First-principles data

| Compound | Space group | Case | Method | Remark | Result |
|---|---|---|---|---|---|
| Ag2GeS3 | Cc | - | r²SCAN | - | hole effective mass mh* harmonically averaged over directions 0.501 m₀ |
| C18H14O2S2 | P-1 | - | rVV10 | doubtful | hole effective mass mh* harmonically averaged over directions 1.488 m₀ |
| Cd3STe2 | Imm2 | - | GGA-PBEsol | - | hole effective mass mh* harmonically averaged over directions 0.145 m₀ |
| C22H12S2 | P21 | at 6 GPa | r2SCAN+D4 | - | hole effective mass mh* harmonically averaged over directions 1.660 m₀ |
| C10Br8N2 | P21/c | - | r2SCAN+D3(BJ) | - | hole effective mass mh* harmonically averaged over directions 3.639 m₀ |
| InSeI | P3m1 | - | LDA | - | hole effective mass mh* harmonically averaged over directions 0.523 m₀ |
| C2Cl4N3P | Cmcm | -0.5% biaxial strain in the (001) plane | SCAN+rVV10 | - | hole effective mass mh* harmonically averaged over directions 2.007 m₀ |
| GaSe2 | P1 | +2.4% uniaxial strain along [100] | SCAN | doubtful | hole effective mass mh* harmonically averaged over directions 1.439 m₀ |
| C2H8IN | C2/m | - | N12 | doubtful | hole effective mass mh* harmonically averaged over directions 1.904 m₀ |
| ZnPbTe2 | R3m | (0001) biaxial strain, ε = -2% | rVV10 | - | hole effective mass mh* harmonically averaged over directions 0.339 m₀; strain energy per atom 5.549 meV per atom; mean biaxial stress (tension positive) -1.284 GPa |
| wurtzite BP | P63mc | +4.5% [1-100]/[11-20] shear strain | LDA | - | hole effective mass mh* harmonically averaged over directions 0.369 m₀; strain energy per atom 12.94 meV per atom; σ_shear 8.116 GPa |
| InCdLiSe3 | Cm | - | TASK | doubtful | hole effective mass mh* harmonically averaged over directions 0.605 m₀ |